Calculated properties

compound & space group & measured & theory & ΔE$_f$ [eV per atom] \\
\hline
rhombohedral Al$_2$Ga$_2$InSb$_5$ & R3m & - & PET-OMat-S (machine-learned potential) & -0.12 \\
zinc-blende aluminum phosphide & F$\bar{4}$3m & formation enthalpy -39.8 kcal/mol (298 K) & r²SCAN & -0.76 \\